hydroxylated β-Ga2O3(010), with 5.8 terminal OH and 5.8 bridging OH per nm², reaction O-H* + SiH2Cl2 → O-SiH2Cl* + HCl (first ligand exchange), 1.37 nm² cell; HSE06-D3(BJ)//r2SCAN+rVV10 (remark: not checked against measurements); overall reaction energy at the most favourable site found (isolated reactants → isolated products): -0.55 eV
protonolysis reaction AlF₃(g) + PH₃(g) → Al(PH₂)F₂(g) + HF(g); ωB97X-D3(BJ); d(Al-F) for the reacting bond of reactant 1: 1.64 Å; Mayer bond order (MBO) of the reactive Al–F bond in the first reactant: 1.15; Hirshfeld stockholder charge of the first reactant's aluminum atom: 0.86 e; internuclear distance of the reacting H–P bond in the second reactant: 1.42 Å; Mayer bond order of the reacting H-P bond in the second reactant: 0.98
Ru (space group P63/mmc), ordered alloy with Nb on 1 of 16 Ru sites, neutral Ru15Nb cell of symmetry P-6m2, in tension along [0001], other stresses relaxed; DFT (r2SCAN); energy relative to the unstrained structure at 11.1% tensile strain: 224.0 meV per atom; energy relative to the unstrained structure at 12.5% tensile strain: 268.5 meV per atom; energy relative to the unstrained structure at 15% tensile strain: 345.0 meV per atom
the first transition state in the aqueous cleavage of the Si-O bond of Si(CH2OH)(OH)2-OSiH3 (a cluster model of a low-k film or a silane's monolayer) by HF2⁻, 3 further explicit waters, etchant at 1 mol/L, associative path; at this point: Si-F forms; ωB97M-V/SMD//B3LYP-D4; Wiberg bond order (WBO) of the silicon–oxygen bond to the leaving group: 0.63; IAO net charge q(Si) of the central atom: 1.79 e; leaving-oxygen IAO charge: -1.03 e; Wiberg bond index of the forming Si–F bond: 0.23
amorphous SiO₂ with a surface OH density of 4.1 nm⁻², etch step (*O)SiCl3 + HCl(g) → *OH + SiCl4(g) (HCl breaking the last Si-O back bond; once the site has reacted with 2 HCl), Si site with initial bond lengths Si-O 1.61 Å and Si-Cl 2.01, 2.03, 2.04 Å, breaking the 1.61 Å bond, 1.45 nm² cell; HSE06-D3(BJ)//r2SCAN+rVV10 (remark: not checked against measurements; one patch of a glass that a learned potential made; one site of one small amorphous model; the surface is metastable, as it has a lower form); initial-state adsorption energy Ead (negative for binding): -0.31 eV; relative energy of the separated products (separated reactants = 0): 0.29 eV
amorphous indium zinc oxide with an atomic In:Zn ratio of 1:3, Zn atom (bonded to 4 O; 3.82 Å from the defect) at interstitial H (charge +1; as a hydroxyl; nearest metals Zn at 2.4 Å, In at 2.5 Å, Zn at 2.5 Å, In at 2.6 Å and Zn at 3.0 Å); LAK on r2SCAN geometries (remark: such values missed their lab check; a learned potential made the glass); ⁶⁷Zn quadrupole coupling constant (C_Q): -16.0 MHz
alpha-Al₂O₃, point defect Co_Al, spin-polarized, total moment 1 μB at charge state +1 and 0 μB at charge state 0; DFT (r2SCAN) (remark: such values missed their lab check); Franck–Condon relaxation energy in charge state +1 after a vertical transition from charge state 0: 0.82 eV; SHR in charge state +1, from the geometry of charge state 0: 9.0; effective vibrational quantum ħΩ at charge +1 along the generalized coordinate Q between charge states +1 and 0: 79 meV; Franck–Condon relaxation energy in charge state 0 after a vertical transition from charge state +1: 0.87 eV; SHR in charge state 0, from the geometry of charge state +1: 9.4; effective vibrational quantum ħΩ at charge 0 along the generalized coordinate Q between charge states +1 and 0: 82 meV
TaC (space group Fm-3m), vacancy-assisted Sn migration, occupying the Ta lattice site, associated with a missing Ta atom; PBEsol on r2SCAN geometries (remark: not checked against measurements; activation energies built on it missed their lab check); 3D migration barrier: 5.42 eV; peak energy of the highest impurity–vacancy exchange step, measured from the most strongly bound impurity–vacancy pair: 2.00 eV
silicon vacancy close to the Si(111)/Si₃N₄ interface, 1.7 Å on the Si side of interface 1, site bonded to 4 Si atoms; hybrid DFT (HSE06) (remark: one site in one model; the defect moves or rebonds away from this site); net spin polarization N↑ − N↓ in charge state +1: 1 Bohr magnetons; shortest Si–Si internuclear distance across the vacancy with defect charge q = +1: 3.08 Å; maximum on-site spin moment from Hirshfeld partitioning, on Si, charge state +1: 0.50 Bohr magnetons
gas-phase abstraction reaction of Cl atoms with IrH(PF₃)₄ to give Ir(PF₃)₄ and HCl; ωB97X-D3(BJ); ΔS‡ (298 K, 1 bar, doublet path, vs. separated reactants): -121.1 J/(mol K); zero-point vibrational energy contribution to the enthalpy of activation from separated reactants along the doublet path: -5.0 kJ/mol
the reaction Rh(acac)(CO)2* → Rh(acac)(CO)* + CO* on Rh(211) precovered with 1.7 acac per nm², 1.78 nm² cell, acac: acetylacetonate; RPBE//rev-vdW-DF2; activation energy from the adsorbed reactant: 1.35 eV
P-doped ZnSe (F-43m, 3.4×10²⁰ cm⁻³, 1.56% of Se sites substituted), non-SOC calculation, ordered array of neutral impurities, host at its undoped r2SCAN lattice constants; LAK on r2SCAN geometries (remark: the same calculation in HSE06 missed its lab check); rigid-band blue shift of the absorption edge of the undoped host at the same hole density: 0.178 eV; optical effective mass m*_opt (undoped host, rigid bands, same hole concentration): 0.702 m_e; rigid-band unscreened plasma energy of the pristine host at equal hole density: 0.821 eV
ordered Mg₀.₂₅Zn₀.₇₅Se (space group P-43m), point defect W_Mg, ordered alloy; DD-RSH-CAM (remark: spin-orbit coupling matters here, and is left out; less sure for a partly filled d or f shell); E(+2/+1) - E_VBM: 1.63 eV; E_CBM - E(+2/+1): 1.74 eV; E(+1/0) - E_VBM: 2.35 eV; E_CBM - E(+1/0): 1.02 eV
ZrN(100), bare before modification, with each of 9.5 N per nm² replaced by 3 F, 0.84 nm² supercell; rev-vdW-DF2//r2SCAN+rVV10 (remark: a rebuilt layer, which a real surface needn't reach; its electronic state is in doubt); work function Φ: 5.39 eV; work function shift with respect to the unmodified surface: 2.67 eV
hafnon (HfSiO₄), Hᵢ-F_O, charge -1, spin 1/2, about C1 symmetry, nucleus: O with 1 Si at 1.65 Å and 2 Hf at 2.16 to 2.22 Å, 4.43 Å from the atom with the most spin; hybrid DFT (HSE06) (remark: this charge is never the stable one); isotropic ¹⁷O HFCC: -9.32 MHz; ¹⁷O dipolar hyperfine coupling T (A∥ = a_iso + 2T): -0.36 MHz; spin-up minus spin-down electron count in the atom's Voronoi cell: 0.002 electrons; spin-up minus spin-down s occupation in the atom's PAW sphere: 0.001 electrons
hydrolysis of the Si–O bond of SiH₃-OH in aqueous solution, model with 3 extra explicit waters, reacting associatively in pure water; PBE0-D3(BJ)/SMD//B3LYP-D4 (remark: this method missed its lab check; in ωB97M-V/SMD it lies below a neighboring minimum, so is no barrier from that side); ΔG‡(TS1) relative to separated reactants (Si–O formation + 2 H transfers, 25 °C): 83.8 kJ/mol; free energy at 25 °C of the transition state TS2 for Si–O cleavage with 2-fold H transfer relative to the reactants at infinite separation: 83.2 kJ/mol
CuAl2 (space group I4/mcm), randomly placed interstitial F atoms, 6.2 per 100 lattice sites; DFT (PBEsol); r.m.s. atomic displacement √⟨u²⟩ relative to the lattice sites: 0.18 Å; peak principal strain w.r.t. the perfect crystal of equal volume, any cell, error up to 2 percentage points: 2.6 %; mean number of aluminum neighbours around an interstitial: 2
clean surface of amorphous HfO₂, ligand transfer O* + MoF6 → O-MoF5* + F*, which hands F to a top Hf atom (originally bonded to 5 O), 1.19 nm² supercell; rev-vdW-DF2//r2SCAN+rVV10 (remark: not checked against measurements; a barrierless path may exist; a higher saddle may lie on the way; one patch of a glass that a learned potential made; the saddle may be that of another motion); activation energy from the adsorbed state: -0.02 eV; relative energy of the transition state, with the separated reactants as zero: -2.41 eV; Ea,rev: 0.46 eV; overall activation barrier (maximum energy increase from any state to a subsequent one): 0.00 eV
triclinic ordered GeSe$_{0.25}$S$_{0.75}$ (space group P$\bar{1}$, no. 2), Gd-on-Ge substitution, ordered alloy, Wyckoff position 2i, coordinated by 3 S at an average distance of 2.44 Å; DD-RSH-CAM (remark: a further charge may be stable; this method missed its lab check); most positive stable charge state: 1 e; q_min (lowest stable charge state): 0.00 e
MoF₅(a) → MoF₄(a) + F(a) on the Mo(110) surface with a preadsorbed hydrogen density of 10.7 atoms/nm², supercell area of 1.12 nm²; RPBE//rev-vdW-DF2; apparent activation energy relative to the gas-phase reactant: -1.39 eV; transition-state destabilization relative to the clean surface, both energies referenced to the gas (positive = less stable): 1.10 eV
the gas-phase protolysis Al(CH3)(NH2)Cl + NH3 → Al(NH2)2Cl + CH4; ωB97M-V//ωB97X-D3(BJ); heat of reaction ΔH at 298 K: -83.5 kJ/mol; ΔGr at 1 bar and 100 °C: -76.8 kJ/mol; ΔGr at 1 bar and 200 °C: -75.4 kJ/mol; ΔGr at 1 bar and 300 °C: -74.0 kJ/mol; ΔGr at 1 bar and 400 °C: -72.8 kJ/mol
h-BN (space group P63/mmc), C on N's site next to a vacancy of B, at the measured lattice, charge -1, spin 1/2, about C1 symmetry, nucleus: B with 2 N at 1.40 to 1.45 Å and 1 C at 1.56 Å, 1.56 Å from the atom with the most spin; r2SCAN on HSE06 geometries (remark: a lower, rearranged state exists); e²qQ/h for ¹¹B: 4.02 MHz; spin-up minus spin-down electron count in the atom's Voronoi cell: 0.063 electrons
charge-compensated Be-doped HfO₂, space group Pbcn (No. 60), 3.12% cation-site doping, 1.56% of O sites vacant, epitaxially strained to the (001) plane of the polar phase at 0% biaxial strain, in its own lowest-energy orientation, single Hf₃₁BeO₆₃ SQS; HSE06 on r2SCAN+rVV10 geometries (remark: not checked against measurements); energy relative to the polar o-phase (Pca2_1) film: 14.5 meV per formula unit
intermediate of the gas-phase ligand exchange Ru(MeCp)2 + AlCl3 → Ru(MeCp)Cl + Al(MeCp)Cl2, S = 0, new bonds formed and old bonds not yet broken; ωB97X-D3(BJ); entropy relative to the separated reactants at 298 K and 1 bar: -151.6 J/(mol K); Hirshfeld charge of the first reactant fragment: 0.27 e
β-Si₃N₄(10-10) slab terminated by 4.5 NH₂ and 4.5 NH per square nanometer of surface, surface N atom (bonded to 2 H, and to O of the adsorbate; donating an H bond to N; 0.3 Å above the adsorbate-free surface's top heavy atom) beside reacted O2 (split into O (on Si) and H2NO (with NH2 from the slab, with no bond to the surface)), coverage 0.76 × 10¹⁴ cm⁻²; r2SCAN+rVV10 (remark: other products may be lower); shortest N–H bond length: 1.02 Å; max. N-H bond distance: 1.06 Å; substrate–adsorbate bond distance d(N–O): 1.24 Å; H-bond distance between its own H and the accepting N atom: 1.77 Å
WCl₅* + Si* → WCl₄* + SiCl* on Si-terminated tetragonal WSi₂(112) with a Si precoverage of 14.5 per nm², supercell area of 1.24 nm²; optB88-vdW//rev-vdW-DF2 (remark: this method puts whole depositions too far uphill; the surface itself rearranges; an adsorbed state may be short-lived; the layer rearranges into a lower form than its reference; the search may have missed a lower arrangement of the layer); reaction energy relative to isolated adsorbed species, without coadsorbate interactions: -0.78 eV
intermediate formed when Mo(CH₂CHCH₂)₄ undergoes gas-phase ligand exchange with BH₃ to yield MoH(CH₂CHCH₂)₃ and BH₂CH₂CHCH₂, S = 0, new bonds formed and old bonds not yet broken; ωB97X-D3(BJ); r(Mo–C) of the scissile bond: 2.60 Å; Mayer bond order of the Mo–C bond broken in the reaction: 0.73; r(B–H) of the scissile bond: 1.30 Å; Mayer bond order of the B–H bond broken in the reaction: 0.50; Mo-H internuclear distance for the bond formed in going from reactants to products: 1.79 Å; Mayer bond order for the molybdenum–hydrogen bond established in the course of the reaction: 0.42
amorphous In-Ga-Zn oxide (In:Ga:Zn = 3:1:1), O atom (bonded to 2 In and 1 Ga at 1.85 to 2.21 Å), defect-free, quenched sample 7; r2SCAN with semicore states (remark: such values missed their lab check; a learned potential made the glass); ¹⁷O quadrupolar coupling constant C_Q: 4.23 MHz
aqueous cleavage of the B-O bond of BF2-OSi(OH)3 (a cluster model of borosilicate glass) by HO2⁻ (keeping its O-O bond), explicit solvation by 3 further H2O, 1 mol dm⁻³ etchant, by an associative mechanism; ωB97M-V/C-PCM//B3LYP-D4 (remark: this method missed its lab check); G_rel of the reactant complex (RC) at 25 °C, with the infinitely separated reactants set to zero: -34.0 kJ/mol; free-energy difference at 25 °C (first intermediate, an adduct, minus separated reactants): -121.7 kJ/mol; G(INT2, adduct) − G(separated reactants) at 25 °C: -50.4 kJ/mol; Gibbs free energy of the product complex relative to the separated reactants at 25 °C: -111.2 kJ/mol
ordered In₀.₁₂₅Al₀.₈₇₅N (space group Cm), vanadium-for-In substitution, ordered alloy; r2SCAN with HSE06 band edges (remark: this method missed its lab check on levels); ZPL position for hole capture by a center of charge 0: 2.60 eV; dFC (hole capture, initial charge state 0): 0.77 eV; ⟨ħω⟩ (h⁺ capture, initial q = 0): 85 meV; HR factor S, lower limit (h⁺ capture, charge state 0): 9.0; classical barrier height Eb for nonradiative h⁺ capture at q = 0: 1.10 eV; FWHM at 300 K of the luminescence from hole capture by a centre of charge 0: 0.62 eV
the gas-phase dissociative ionization e⁻ + MnCp(C2Me2)(CO) → MnCp(C2Me2)⁺ + CO + 2 e⁻, C2Me2: 2-butyne; B2GP-PLYP-D3(BJ)//ωB97X-D3(BJ) (remark: not checked against measurements; a ground state's spin is unsure; spin-contaminated); thermochemical reaction threshold ΔE(0 K): 6.37 eV
polar Pca2_1 Hf₀.₅Zr₀.₅O₂(001) slab between the Ti faces of two TiN(111) electrodes shorted together, 8 cation planes thick, ordered alloy, rock-salt TiN strained to fit the film, abrupt single-domain model, polarization counted from cubic fluorite, with Pt in place of the metal of the electrode's first plane at its top interface, polarized away from the top interface, planes counted from the interface that the polarization points away from; r2SCAN+rVV10 (remark: not checked against measurements; an electrode reconstructed; the film became distorted at an interface); polar cation–anion off-centring along the film normal in cation layer 2: 0.12 Å; polar cation–anion off-centring along the film normal in cation layer 3: 0.17 Å; polar cation–anion off-centring along the film normal in cation layer 4: 0.17 Å; polar cation–anion off-centring along the film normal in cation layer 5: 0.17 Å; polar cation–anion off-centring along the film normal in cation layer 6: 0.17 Å; polar cation–anion off-centring along the film normal in cation layer 7: 0.10 Å